First-principles data

According to r²SCAN, B2SSe (space group No. 160) has an electron mass in the lightest direction of 0.35 mₑ, an electron mass in the heaviest direction of 1.27 mₑ, a density-of-states mass of the electrons of 3.04 mₑ, an electrons' distance to the next band at their edge of 0.96 eV, an electrons' least distance to the next band, among the states near their edge of 0.46 eV and a hole mass in the lightest direction of 0.30 mₑ.

According to a calculation of effective masses (r2SCAN on HSE06's structure, without spin-orbit coupling), SSeSi (space group No. 46) has an electron mass in the lightest direction of 0.75 mₑ, an electron mass in the heaviest direction of 1.55 mₑ, a density-of-states mass of the electrons of 1.79 mₑ, an electrons' distance to the next band at their edge of 0.84 eV, an electrons' least distance to the next band, among the states near their edge of 0.40 eV and a mean hole mass of 2.44 mₑ.

According to a calculation of effective masses (r2SCAN on HSE06's structure, without spin-orbit coupling), RbAuS (space group Cmcm) has an electron mass in the lightest direction of 0.38 mₑ, an electron mass in the heaviest direction of 1.95 mₑ, a density-of-states mass of the electrons of 1.06 mₑ, an electrons' distance to the next band at their edge of 0.54 eV, an electrons' least distance to the next band, among the states near their edge of 0.08 eV and a mean hole mass of 1.12 mₑ.

According to PBE, PbO (space group R-3) has an electron mass in the lightest direction of 0.62 mₑ, an electron mass in the heaviest direction of 2.482 mₑ, a density-of-states mass of the electrons of 1.47 mₑ, an electrons' distance to the next band at their edge of 1.17 eV, a hole mass in the lightest direction of 0.938 mₑ and a hole mass in the heaviest direction of 2.325 mₑ.

According to r2SCAN+rVV10, CaHI (calcium hydride iodide) (space group No. 129) has an electron mass in the lightest direction of 0.45 mₑ, an electron mass in the heaviest direction of 0.58 mₑ, a density-of-states mass of the electrons of 0.84 mₑ, an electrons' distance to the next band at their edge of 0.00 eV, an electrons' least distance to the next band, among the states near their edge of 0.00 eV and a hole mass in the lightest direction of 0.32 mₑ.

At the a calculation of effective masses (r2SCAN on HSE06's structure, without spin-orbit coupling) level, KN2Nb (space group No. 61) shows an electron mass in the lightest direction of 0.95 mₑ, an electron mass in the heaviest direction of 2.08 mₑ, a density-of-states mass of the electrons of 2.12 mₑ, an electrons' distance to the next band at their edge of 0.08 eV, an electrons' least distance to the next band, among the states near their edge of 0.00 eV and a distance from the electrons' edge to the other spin's of 0.00 eV.

At the r²SCAN level, Br4Ge2ITl (space group No. 140) shows an electron mass in the lightest direction of 0.18 mₑ, an electron mass in the heaviest direction of 29.53 mₑ, a density-of-states mass of the electrons of 0.72 mₑ, an electrons' distance to the next band at their edge of 0.85 eV, an electrons' least distance to the next band, among the states near their edge of 0.81 eV and a hole mass in the lightest direction of 1.98 mₑ.

At the r2SCAN+rVV10 level, 1T-platinum(IV) sulfide (space group No. 164) shows an electron mass in the lightest direction of 0.34 mₑ, an electron mass in the heaviest direction of 0.36 mₑ, a density-of-states mass of the electrons of 1.17 mₑ, an electrons' distance to the next band at their edge of 1.01 eV, an electrons' least distance to the next band, among the states near their edge of 0.88 eV and a hole mass in the lightest direction of 0.74 mₑ.